Computed values

Crystal & Symmetry & Case & Theory & Result \\
\hline
LiLa$_{3}$TiO$_{7}$ & P2$_{1}$, monoclinic & (001) surface plane & DFT-r2SCAN & surface formation energy 0.98 J/m2 \\
KLaTc$_{2}$O$_{6}$ & Pmn2$_{1}$, orthorhombic & - & DFT-HSE06 & theoretical E$_{g}$ (direct) 2.67 eV; D$_{calc}$ 6.38 g/cc; E$_{compound}$ − E$_{competing}$ phases 33 meV per atom \\
Y$_{2}$Pt$_{2}$Te$_{5}$ & P2$_{1}$/m, monoclinic & - & r2SCAN+rVV10 & V/N 29.9 Å3/atom \\
Mg3V7Si5O20 & C2/m & - & r2SCAN+U & E$_{compound}$ − E$_{competing}$ phases 18 meV per atom \\
ScAl$_{2}$N$_{3}$ & Imm2, orthorhombic & - & DFT-r2SCAN & net magnetization 0.00 μB per atom \\
Ge$_{3}$MoSe$_{6}$ & P3m1, trigonal & - & r2SCAN+rVV10 & net magnetization 0.00 μB per atom \\
Sr$_{3}$NiPd$_{8}$ & P-6m2, hexagonal & - & DFT-PBEsol & E$_{form}$ -0.46 eV atom⁻¹ \\
Hf2VO6 & P42/mnm & - & r2SCAN+U & E$_{form}$ -3.35 eV atom⁻¹ \\
Sn(OH)Br & P-42$_{1}$c, tetragonal & - & r2SCAN+rVV10 & theoretical E$_{g}$ (direct) 3.33 eV \\
K2NaSb & P63/mmc & - & HSEsol & V/N 36.5 Å3/atom \\
ZnNiO$_{2}$ & Fd-3m, cubic & - & r2SCAN+U & G-modulus 85 GPa; E-modulus 225 GPa \\
Nb10Ge7 & P-31m & - & DFT-r2SCAN & D$_{calc}$ 8.39 g/cc; energy of cohesion 5.90 eV atom⁻¹; Fermi-level density of states 0.571 per eV per atom \\
Mg$_{2}$Ti$_{3}$VN$_{6}$ & P2/c, monoclinic & - & DFT-r2SCAN & G-modulus 174 GPa; E-modulus 415 GPa \\
BaYO(BO3) & P-62m & - & DFT-r2SCAN & V/N 14.7 Å3/atom \\
Li$_{3}$CuBeS$_{3}$ & Cm, monoclinic & - & DFT-HSE06 & theoretical bandgap energy 3.39 eV \\
GdIBr & P6$_{3}$mc, hexagonal & - & r2SCAN+rVV10 & V/N 33.0 Å3/atom \\
MgB$_{4}$O$_{7}$ & Cmcm, orthorhombic & - & evGW0 & theoretical bandgap energy 10.71 eV \\
Fe3MoO6 & R-3 & - & DFT-HSE06 & theoretical bandgap energy 0.54 eV \\
KNaSiF6 & P321 & - & DFT-r2SCAN & E$_{form}$ -3.36 eV atom⁻¹ \\
BaAl$_{2}$O$_{3}$(TeO$_{3}$) & P-1, triclinic & - & DFT-r2SCAN & D$_{calc}$ 4.82 g/cc; E$_{compound}$ − E$_{competing}$ phases 69 meV per atom; energy of cohesion 5.49 eV atom⁻¹ \\
YTiN & C2, monoclinic & - & DFT-r2SCAN & V/N 16.5 Å3/atom \\
Ca$_{2}$MoO$_{4}$ & Pbca, orthorhombic & - & r2SCAN+U & net magnetization 0.00 μB per atom \\
SrPdSi & P2$_{1}$3, cubic & - & DFT-r2SCAN & V/N 23.2 Å3/atom \\
Gd$_{4}$NiCr$_{2}$TiO$_{12}$ & P-1, triclinic & - & DFT-PBEsol & D$_{calc}$ 7.76 g/cc; E$_{compound}$ − E$_{competing}$ phases 26 meV per atom \\
Cu3Te4Cl4 & Fddd & - & DFT-HSE06 & theoretical bandgap energy 0.31 eV \\
Li2MgCdHfO5 & P1 & - & DFT-r2SCAN & D$_{calc}$ 6.51 g/cc; E$_{compound}$ − E$_{competing}$ phases 39 meV per atom; energy of cohesion 5.26 eV atom⁻¹ \\
RhAs$_{4}$ & I222, orthorhombic & - & r2SCAN+rVV10 & V/N 20.4 Å3/atom \\
Li$_{3}$Cd$_{8}$VS$_{12}$ & P-4, tetragonal & start: r²SCAN & derived from DFT (r2SCAN) & r²SCAN bandgap before the G₀W₀ correction 0.72 eV \\
CoAuO$_{2}$ & P6$_{3}$/mmc, hexagonal & - & DFT-HSE06 & theoretical E$_{g}$ (direct) 2.40 eV \\
Cu$_{2}$MoO$_{5}$ & P-1, triclinic & - & r2SCAN+U & G-modulus 36 GPa; E-modulus 91 GPa \\
Co$_{2}$Pd$_{5}$AlS$_{2}$ & I4/mmm, tetragonal & - & DFT-r2SCAN & V/N 14.1 Å3/atom \\
Al2AsSe5 & P21/c & no spin & r2SCAN+rVV10 & D$_{calc}$ 3.90 g/cc; energy of cohesion 3.55 eV atom⁻¹ \\